Computed values

At the r2SCAN level, Y2Ag3Cd3 [R3m] shows a spectral width of the hyperbolic regime of 0.00 eV and a mean imaginary part of the interband dielectric function from 800 to 2500 nm of 30.

At the r2SCAN level, Mg₂Zn₃Ga₄ [Fmmm] shows a spectral width of the hyperbolic regime of 0.00 eV and a mean imaginary part of the interband dielectric function from 800 to 2500 nm of 93.

At the r2SCAN level, CaY₃Pt₂ [Pmc2₁] shows a spectral width of the hyperbolic regime of 0.00 eV and a mean imaginary part of the interband dielectric function from 800 to 2500 nm of 27.

According to r2SCAN, Au₅AlSn₂ [C2/m] has a spectral width of the hyperbolic regime of 0.00 eV and a mean imaginary part of the interband dielectric function from 800 to 2500 nm of 56.

At the r2SCAN+rVV10 level, La₄P₃F [Cmmm] shows a spectral width of the hyperbolic regime of 0.00 eV and a mean imaginary part of the interband dielectric function from 800 to 2500 nm of 8.2.

At the r2SCAN level, ScZrFeNi [P4mm] shows a spectral width of the hyperbolic regime of 0.00 eV and a mean imaginary part of the interband dielectric function from 800 to 2500 nm of 30.

At the r2SCAN level, Ni₇AlAs₂ [I4/mmm] shows a spectral width of the hyperbolic regime of 0.00 eV and a mean imaginary part of the interband dielectric function from 800 to 2500 nm of 45.

At the r2SCAN level, YbRh2Si2 [I4/mmm] shows a spectral width of the hyperbolic regime of 0.00 eV and a mean imaginary part of the interband dielectric function from 800 to 2500 nm of 38.